Calculated properties

Formula	Space group	System	Functional	Remark	Result
La2MgIn9	P-3m1	neutral Mg-on-In antisite (next to 8 In, 3 La and 1 Mg), 36-atom cell	r2SCAN meta-GGA	-	mean outward shift of the defect site's first shell of neighbours -0.024 Å; largest shift of a host atom 0.103 Å
SnGe2SiO8	Pmmm, #47	neutral missing O atom (next to 1 Si), 36-atom supercell	DFT (PBE)	-	largest shift of a host atom 0.279 Å
sodium thallide (NaTl)	Pm-3m, #221	(110) slab, 13.6-Å-thick slab	MACE-MPA-0 (machine-learned potential)	-	surface energy 0.28 J/m2
alpha-silicon nitride	-	Si-site B (site 2 of 2), 1/12 substitution	DFT (PBEsol)	doubtful: it includes the strain energy of another functional's geometry	substitution energy 2.69 eV